DFT results

* Ga4B4As6BiSb (space group Pm): r2SCAN mean bond length between the B site and its 4 nearest neighbours 2.252 Å
* BAl3As2P2 (space group Pm): r2SCAN mean bond length between the B site and its 4 nearest neighbours 2.113 Å